Calculated properties

Within HSE06, LiCuInF₆ (P4₂nm, tetragonal) is found to have a calculated band gap of 4.47 eV.
La₃FeInS₇ (P6₃, hexagonal) was studied in r2SCAN, where its mean Bader charge (La) equals 1.95 e, its mean Bader charge (Fe) equals 1.08 e, its mean Bader charge (In) equals 1.32 e and its mean Bader charge (S) equals -1.18 e.
SrSiH (R-3m) was studied in r2SCAN, where its interband ε2 (3 eV) equals 6.6 and its interband ε2 (5 eV) equals 5.9.
Within r2SCAN, Pt2Ag5Au4 (P2/m) is found to have a resistivity times mean free path along worst axis of 27.5 ×10⁻¹⁶ Ω m².